At the PET-OMAD-S+D3(BJ) (machine-learned potential) level, a sheet of SnSSe (two layers, parallel, S over Se) shows an interlayer binding energy of the bilayer of 0.312 J m⁻².